{"compound": "low-density SiO2 glass", "system": "one CH4 molecule, static geometry at the minimum-energy site of one simulation cell, centre 3.5 Å from the closest atom of the guest-free glass, closest contact H···O = 2.76 Å", "method": "r2SCAN+rVV10", "remark": "the glass is a bond-switching model", "largest harmonic wavenumber of the guest species with the host immobilized [cm^-1]": 3140, "ω_harm of the guest (2nd highest mode, fixed host) [cm^-1]": 3130, "3rd highest harmonic frequency from the guest-only partial Hessian [cm^-1]": 3120, "4th highest harmonic frequency of the guest (host atoms fixed) [cm^-1]": 3010, "5th highest harmonic frequency of the guest (host atoms fixed) [cm^-1]": 1540, "6th highest harmonic frequency of the guest (host atoms fixed) [cm^-1]": 1540}